Computed values

Task: estimate the HSE result for Zn_Sn-Ta_Sn in rutile SnO2 (P42/mnm, No. 136) (lowest-energy configuration for each charge state) (remark: the supercell may bias an open shell's anisotropy; not checked against measurements).
Answer: thermodynamic transition level ε(0/-1) relative to the valence band maximum at a hydrostatic volumetric strain of -1.5% 0.889 eV, thermodynamic transition level ε(0/-1) relative to the valence band maximum at a hydrostatic volumetric strain of +1.5% 0.907 eV, ε(0/-1) − E_VBM at -2% biaxial (001) strain 0.874 eV, ε(0/-1) − E_VBM at +2% biaxial (001) strain 0.927 eV, thermodynamic transition level (0/-1) relative to the valence band maximum, uniaxial stress along [100] giving -1% strain, energetically preferred orientation 0.899 eV and thermodynamic transition level (0/-1) relative to the valence band maximum, uniaxial stress along [100] giving +1% strain, energetically preferred orientation 0.903 eV